Computed values

P2S6Sr2 (P21/c), p-type conduction | HSE06 + SOC | Seebeck coefficient at 300 K (doping 1e+18 per cm³) 667 μV/K | Seebeck coefficient at 300 K (doping 1e+19 per cm³) 469 μV/K | Seebeck coefficient at 300 K (doping 1e+20 per cm³) 272 μV/K | Seebeck coefficient at 300 K (doping 1e+21 per cm³) 94 μV/K
ordered Ga0.5Al0.5P (I-42d) | r2SCAN | mean phonon frequency (Ga) 178 cm-1 | mean phonon frequency (Al) 315 cm-1 | mean phonon frequency (P) 313 cm-1